DFT results

Th9In2As8 (R-3m), (10-119) surface; r²SCAN (remark: on (1 0 −1 19), next to In and Th); r2SCAN energy of H2 fragments coadsorbed on neighboring sites -0.53 eV
FeCoSi2 (Fm-3m), (211) surface; r²SCAN (remark: on (211), next to Co and Si); r2SCAN energy of H2 fragments coadsorbed on neighboring sites -0.46 eV
Zn2FeRu(P2O7)2(110) slab (#2); r²SCAN (remark: on (110), next to Ru); r2SCAN energy of H2 fragments coadsorbed on neighboring sites -0.76 eV
scandium hafnium tantalum germanide (ScHf6TaGe16) (#1), (1-10) surface plane; r²SCAN (remark: on the HfTaGe6 side of (1−10), next to Hf and Ta); r2SCAN energy of H2 fragments coadsorbed on neighboring sites -0.45 eV